Simulation summary

- bare TiN(100), one impact of a neutral 35 eV Ar atom, incident along the normal, on a line that passes 1.08 Å from N at the top and 1.12 Å from Ti 0.2 Å below the top, slab at 0 K: r2SCAN molecular dynamics (remark: one trajectory, not a mean) kinetic energy of the remaining atoms at the end of the simulation (437 fs) 6.45 eV, rise in the system's potential energy when the run ends at 437 fs 8.40 eV, energy lost to the surrounding solid (modeled as damping) by the end of the simulation at 437 fs 15.25 eV
- free monolayer of h-BN, one impact of a neutral 15 eV Ar atom, incident along the normal, on a line that passes 0.71 Å from B at the top and 0.73 Å from N at the top, slab at 0 K: r2SCAN molecular dynamics (remark: one trajectory, not a mean) kinetic energy of the remaining atoms at the end of the simulation (182 fs) 7.04 eV, rise in the system's potential energy when the run ends at 182 fs 6.11 eV, energy lost to the surrounding solid (modeled as damping) by the end of the simulation at 182 fs 0.71 eV
- clean Si(100)-p(2×2) (buckled dimers) + 13.5 F/nm², one impact of a neutral 25 eV Kr atom, vertical incidence, aimed 0.1 Å from the highest Si, line passing 1.30 Å from an F at z = +0.8 Å and 1.50 Å from an F at z = +0.6 Å (z up from the top), slab 0 K: r2SCAN molecular dynamics (remark: the slab is thin for this impact; one trajectory, not a mean) kinetic energy of the remaining atoms at the end of the simulation (554 fs) 5.02 eV, rise in the system's potential energy when the run ends at 554 fs 9.19 eV, energy lost to the surrounding solid (modeled as damping) by the end of the simulation at 554 fs 10.65 eV